{"compound": "Mn₂SnSb", "space_group": "Pnma, no. 62", "method": "r²SCAN", "self-consistent anisotropy field in r2SCAN [T]": 1.3, "self-consistent magnetic hardness κ in r2SCAN": 0.82, "self-consistent bound on the energy product in r2SCAN [kJ/m³]": 181, "magnetisation μ0M in r2SCAN [T]": 0.95}
{"compound": "Fe₄CoSiB₂", "space_group": "I4/mcm, no. 140", "method": "r²SCAN", "self-consistent anisotropy field in r2SCAN [T]": 0.5, "self-consistent magnetic hardness κ in r2SCAN": 0.39, "self-consistent bound on the energy product in r2SCAN [kJ/m³]": 390, "magnetisation μ0M in r2SCAN [T]": 1.53}
{"compound": "TaFe₂C", "space_group": "I4/mmm, no. 139", "method": "r²SCAN", "self-consistent anisotropy field in r2SCAN [T]": -6.8, "self-consistent magnetic hardness κ in r2SCAN": 0.00, "self-consistent bound on the energy product in r2SCAN [kJ/m³]": 0, "magnetisation μ0M in r2SCAN [T]": 1.25}
{"compound": "Co₃B", "space_group": "Pnma, no. 62", "method": "r²SCAN", "self-consistent anisotropy field in r2SCAN [T]": 1.9, "self-consistent magnetic hardness κ in r2SCAN": 0.83, "self-consistent bound on the energy product in r2SCAN [kJ/m³]": 354, "magnetisation μ0M in r2SCAN [T]": 1.33}
{"compound": "MgMn₃Te₆", "space_group": "P-31c, no. 163", "method": "r²SCAN", "self-consistent anisotropy field in r2SCAN [T]": 22.7, "self-consistent magnetic hardness κ in r2SCAN": 4.91, "self-consistent bound on the energy product in r2SCAN [kJ/m³]": 44, "magnetisation μ0M in r2SCAN [T]": 0.47}
{"compound": "Fe₃Pd₂Pt", "space_group": "Cmmm, no. 65", "method": "r²SCAN", "self-consistent anisotropy field in r2SCAN [T]": 3.4, "self-consistent magnetic hardness κ in r2SCAN": 1.07, "self-consistent bound on the energy product in r2SCAN [kJ/m³]": 445, "magnetisation μ0M in r2SCAN [T]": 1.49}
{"compound": "Fe₄CoBe₂Si", "space_group": "I4/mcm, no. 140", "method": "r²SCAN", "self-consistent anisotropy field in r2SCAN [T]": 0.3, "self-consistent magnetic hardness κ in r2SCAN": 0.32, "self-consistent bound on the energy product in r2SCAN [kJ/m³]": 313, "magnetisation μ0M in r2SCAN [T]": 1.57}
{"compound": "Th3Fe14Be", "space_group": "P-62m", "method": "r²SCAN", "self-consistent anisotropy field in r2SCAN [T]": 5.2, "self-consistent magnetic hardness κ in r2SCAN": 1.38, "self-consistent bound on the energy product in r2SCAN [kJ/m³]": 369, "magnetisation μ0M in r2SCAN [T]": 1.36}